Compound & Space group & expt. & Method & Result \\
\hline
CsMo$_6$Te$_7$ (cesium molybdenum telluride) & No. 148 & - & DFT-r2SCAN & ρ 6.57 g/cm^3; E$_{hull}$ (compound itself excluded from the hull) -1 meV/atom; atomisation energy per atom 4.07 eV atom⁻¹; DOS at the Fermi level 0.31 per eV per atom \\
CeZnSn intermetallic & No. 194 & - & DFT-r2SCAN & ρ 7.03 g/cm^3; E$_{hull}$ (compound itself excluded from the hull) -85 meV/atom; atomisation energy per atom 3.60 eV atom⁻¹; DOS at the Fermi level 0.12 per eV per atom \\
Ba$_4$Mo$_3$O$_{10}$ (barium molybdenum oxide) & No. 139 & - & r2SCAN+U & ρ 6.67 g/cm^3; E$_{hull}$ (compound itself excluded from the hull) 11 meV/atom \\
Pd$_5$InAs (palladium indium arsenide) & No. 123 & - & DFT-r2SCAN & ρ 10.60 g/cm^3; E$_{hull}$ (compound itself excluded from the hull) -43 meV/atom; atomisation energy per atom 4.21 eV atom⁻¹; DOS at the Fermi level 0.15 per eV per atom \\
Dy6InS4 & Cmcm & - & DFT-r2SCAN & ρ 7.89 g/cm^3; E$_{hull}$ (compound itself excluded from the hull) -8 meV/atom; DOS at the Fermi level 0.44 per eV per atom \\
CuPt-ordered InGaP2 & R3m & - & r2SCAN+rVV10 & ρ 4.50 g/cm^3; E$_{hull}$ (compound itself excluded from the hull) 41 meV/atom; atomisation energy per atom 3.59 eV atom⁻¹ \\
TaVO$_4$ (tantalum vanadium oxide) & No. 109 & - & DFT-r2SCAN & ρ 7.42 g/cm^3; E$_{hull}$ (compound itself excluded from the hull) -35 meV/atom; atomisation energy per atom 6.94 eV atom⁻¹ \\
Ti$_3$ZnO (titanium zinc oxide) & No. 63 & - & DFT-r2SCAN & ρ 5.58 g/cm^3; E$_{hull}$ (compound itself excluded from the hull) 0 meV/atom; atomisation energy per atom 4.98 eV atom⁻¹; DOS at the Fermi level 0.62 per eV per atom \\
AgAu$_3$In intermetallic & No. 11 & - & DFT-r2SCAN & ρ 14.80 g/cm^3; E$_{hull}$ (compound itself excluded from the hull) 40 meV/atom; atomisation energy per atom 3.22 eV atom⁻¹; DOS at the Fermi level 0.28 per eV per atom \\
Mg$_6$RuO$_8$ (magnesium ruthenium oxide) & No. 225 & - & DFT-r2SCAN & ρ 4.13 g/cm^3; E$_{hull}$ (compound itself excluded from the hull) 38 meV/atom; atomisation energy per atom 5.20 eV atom⁻¹ \\
V$_2$GaC MAX phase & - & density = 6.39 g/cm³ (theoretical density from lattice parameters) & DFT-r2SCAN & ρ 6.48 g/cm^3; E$_{hull}$ (compound itself excluded from the hull) -58 meV/atom; atomisation energy per atom 5.54 eV atom⁻¹; DOS at the Fermi level 0.58 per eV per atom \\
Pd5Se8 & F-43m & - & DFT-r2SCAN & ρ 6.70 g/cm^3; E$_{hull}$ (compound itself excluded from the hull) 45 meV/atom; atomisation energy per atom 3.43 eV atom⁻¹; DOS at the Fermi level 0.31 per eV per atom \\
SrCaSn intermetallic & No. 62 & - & DFT-r2SCAN & ρ 3.90 g/cm^3; E$_{hull}$ (compound itself excluded from the hull) -36 meV/atom; atomisation energy per atom 3.18 eV atom⁻¹ \\
Li$_2$Ni$_3$Zn$_4$ intermetallic & No. 164 & - & DFT-r2SCAN & ρ 7.03 g/cm^3; E$_{hull}$ (compound itself excluded from the hull) 40 meV/atom; atomisation energy per atom 2.74 eV atom⁻¹; DOS at the Fermi level 0.43 per eV per atom \\
LaPdP (lanthanum palladium phosphide) & No. 194 & - & DFT-r2SCAN & ρ 7.24 g/cm^3; E$_{hull}$ (compound itself excluded from the hull) -82 meV/atom; atomisation energy per atom 5.25 eV atom⁻¹; DOS at the Fermi level 0.16 per eV per atom \\
ScNbN2 & P63/mmc & - & r2SCAN+rVV10 & ρ 6.41 g/cm^3; E$_{hull}$ (compound itself excluded from the hull) -111 meV/atom; atomisation energy per atom 7.10 eV atom⁻¹ \\
LuMnO3 & Pnma & - & r2SCAN+U & ρ 8.38 g/cm^3; E$_{hull}$ (compound itself excluded from the hull) 34 meV/atom \\
MnFe$_3$O$_5$ (manganese iron oxide) & No. 63 & - & r2SCAN+U & ρ 5.45 g/cm^3; E$_{hull}$ (compound itself excluded from the hull) 52 meV/atom \\
double perovskite Na$_2$LiAlH$_6$ & - & density = 1.405 g/cm³ & DFT-r2SCAN & ρ 1.47 g/cm^3; E$_{hull}$ (compound itself excluded from the hull) -10 meV/atom; atomisation energy per atom 2.44 eV atom⁻¹ \\
Zn$_2$GeSiP$_4$ & No. 82 & - & r2SCAN+rVV10 & ρ 3.84 g/cm^3; E$_{hull}$ (compound itself excluded from the hull) 0 meV/atom; atomisation energy per atom 3.64 eV atom⁻¹ \\
CaZrGeO$_5$ & No. 2 & - & DFT-r2SCAN & ρ 4.43 g/cm^3; E$_{hull}$ (compound itself excluded from the hull) 10 meV/atom; atomisation energy per atom 6.21 eV atom⁻¹ \\
Co$_2$Si$_3$ (cobalt silicide) & No. 54 & - & DFT-r2SCAN & ρ 5.73 g/cm^3; E$_{hull}$ (compound itself excluded from the hull) 243 meV/atom; atomisation energy per atom 4.88 eV atom⁻¹; DOS at the Fermi level 0.44 per eV per atom \\
LiLa$_2$RuO$_6$ (lithium lanthanum ruthenium oxide) & No. 14 & - & DFT-r2SCAN & ρ 6.52 g/cm^3; E$_{hull}$ (compound itself excluded from the hull) -50 meV/atom; atomisation energy per atom 5.98 eV atom⁻¹ \\
W$_2$FeB$_2$ (tungsten iron boride) & No. 127 & - & DFT-r2SCAN & ρ 14.08 g/cm^3; E$_{hull}$ (compound itself excluded from the hull) -26 meV/atom; atomisation energy per atom 6.97 eV atom⁻¹; DOS at the Fermi level 0.34 per eV per atom \\